| compound | case | functional | remark | result |
|---|---|---|---|---|
| amorphous Ga-Zn-O with Ga:Zn = 1:5 | Zn atom (bonded to 4 O; 2.98 Å from the defect) at an O vacancy holding two H (charge +2; as one H on metal and a hydroxyl; the missing O was bonded to 2 Ga and 1 Zn; nearest metals Ga at 1.7 Å, Zn at 2.0 Å, Ga at 2.9 Å, Zn at 3.0 Å and Ga at 3.3 Å) | r²SCAN | such values missed their lab check; a learned potential made the glass | ⁶⁷Zn quadrupolar coupling constant C_Q 46.6 MHz; electric field gradient asymmetry parameter 0.42 |
| amorphous Ga-Zn-O with Ga:Zn = 1:2 | Zn atom (bonded to 5 O; 3.86 Å from the defect) at an O vacancy holding one H (charge -1; as H on metal; the missing O was bonded to 3 Ga; nearest metals Ga at 1.5 Å, Ga at 1.9 Å, Ga at 2.0 Å, Zn at 2.5 Å and Zn at 3.4 Å) | r²SCAN | such values missed their lab check; a learned potential made the glass; it may ionize in a larger cell; metals trap two of the electrons, and in HSE06 such forms are almost never as stable as charge +1 | ⁶⁷Zn quadrupolar coupling constant C_Q 11.5 MHz; electric field gradient asymmetry parameter 0.68 |
| amorphous In-Ga-Zn oxide (In:Ga:Zn = 2:1:3) | Zn atom (bonded to 5 O; 3.45 Å from the defect) at an O vacancy (charge +2; the missing O was bonded to 2 In and 1 Zn; nearest metals Zn at 2.3 Å, In at 2.3 Å, In at 2.8 Å, In at 3.1 Å and In at 3.2 Å) | HSE06 on r2SCAN geometries | such values missed their lab check; a learned potential made the glass | ⁶⁷Zn quadrupolar coupling constant C_Q -8.8 MHz |
| amorphous In-Zn oxide (In:Zn = 1:3) | Zn atom (bonded to 4 O; 3.69 Å from the defect) at an O vacancy (charge +2; the missing O was bonded to 1 In and 3 Zn; nearest metals Zn at 2.2 Å, Zn at 2.2 Å, In at 2.6 Å, Zn at 2.6 Å and Zn at 3.5 Å) | LAK on r2SCAN geometries | such values missed their lab check; a learned potential made the glass | ⁶⁷Zn quadrupolar coupling constant C_Q -18.0 MHz |
| amorphous In-Zn-O with In:Zn = 1:2 | Zn atom (bonded to 4 O; 2.87 Å from the defect) at interstitial H (charge +1; as a hydroxyl; nearest metals Zn at 2.5 Å, Zn at 2.6 Å, Zn at 2.6 Å, Zn at 2.7 Å and Zn at 2.9 Å) | HSE06 on r2SCAN geometries | such values missed their lab check; a learned potential made the glass | ⁶⁷Zn quadrupolar coupling constant C_Q -21.3 MHz |